First-principles data

NiV in P21/m, #11; DFT-PBEsol; polycrystalline transverse sound velocity: 3.438 km s⁻¹; θD^el: 507.9 K
AuTa in Cmcm, #63; DFT-PBEsol; polycrystalline transverse sound velocity: 1.791 km s⁻¹; θD^el: 233.6 K